| Crystal | Symmetry | System | Functional | Remark | Result |
|---|---|---|---|---|---|
| rhombohedral FeNb$_3$Zr$_2$ | R$\bar{3}$m | Sc-on-Nb substitution (Sc$_{Nb}$), 8.33% Sc doping | r2SCAN | - | near-Fermi-level density of states (DOS, window half-width ≈ 0.4 eV) 0.854 states/eV per atom |
| orthorhombic CrLaS$_3$(010) slab | Pnma | 3.8 Å thick | HSE06 | - | magnetic moment 0.6 Bohr magnetons per atom |
| Ti3SiN2 | P63/mmc | Sn substituting for Si, 1 in 8 | r2SCAN+D3(BJ)-ATM | - | ΔE$_{sub}$ 0.9 eV |
| monoclinic Ta$_3$Hf$_2$(001) slab | C2/m | 14.5 Å thick | LDA | doubtful: it includes the strain energy of another functional's geometry | γ$_{surf}$ 2.3 J m-2 |
| monoclinic PtZrSSe$_3$ | Cm | free-standing 2D crystal, layer number N = 1 | HSE06+D3 | - | calculated direct gap E$_g$,dir 1.565 eV; orientationally averaged effective hole mass (harmonic average) 0.444 m_e |
| Hf2Zr2VS10 | C2/m | Ti substituting for Zr, 1 in 4 | rVV10 | - | near-Fermi-level density of states (DOS, window half-width ≈ 0.4 eV) 0.249 states/eV per atom; spin polarisation in the vicinity of the Fermi level 61.57 %; M$_{tot}$ per cell 2 Bohr magnetons; largest single-site spin moment (m$_{max}$) 0.982 Bohr magnetons |
| hexagonal In$_3$Au$_{13}$ | P$\bar{6}$m2 | Ga-on-In substitution (Ga$_{In}$) (site 1 of 2), 1/6 substitution | r2SCAN | doubtful | near-Fermi-level density of states (DOS, window half-width ≈ 0.4 eV) 0.279 states/eV per atom |
| In2GaP2As | I-4m2 | (100) surface, 6.1 Å film | r2SCAN | - | E$_{vac}$ − E$_{CBM}$ 4.7 eV |
| trigonal V$_2$Nb$_3$C$_2$N$_3$ | P3m1 | neutral vanadium on the Nb site (site 3 of 3), 40-atom host supercell | r2SCAN | - | average outward displacement of the defect's nearest neighbors -0.045 angstrom; maximum displacement of a host atom from its unrelaxed position 0.053 angstrom |
| monoclinic BiCaO$_3$(010) slab | P2$_1$/c | 12.0 Å thick | PBEsol | - | calculated direct gap E$_g$,dir 1.913 eV |
| orthorhombic Al$_2$Ga$_5$InP$_2$As$_6$ | Fmm2 | - | PET-OMat-S (machine-learned potential) | - | cell volume per atom 24 Å³ per atom |
| monoclinic Ca$_2$Sr$_3$Ba$_4$(010) slab | C2/m | 10.0 Å thick | r2SCAN+SOC | - | near-Fermi-level density of states (DOS, window half-width ≈ 0.2 eV) 1.481 states/eV per atom |
| In$_2$SSe$_2$ | - | As-on-Se substitution (As$_{Se}$) (site 1 of 2) in a sheet, 1/8 substitution | LDA | doubtful | IP 5.8 eV |
| tetragonal SnZr$_2$ | I4/mmm | - | PET-MAD-S 1.6 (machine-learned potential) | without LO-TO splitting | highest phonon wavenumber at q = 0 (without LO–TO splitting) 183 cm^-1 |
| monoclinic PtMoSnSe$_6$ | Cm | - | vdW-DF2 | doubtful: it includes the strain energy of another functional's geometry | E$_{mix}$ (ref. Sn$_2$PtSe$_6$ and Mo$_2$PtSe$_6$, both C2/m) 59.79 meV/atom |
| tetragonal Ag$_2$RhZr | I4/mmm | - | PBEsol | - | cell volume per atom 17 Å³ per atom |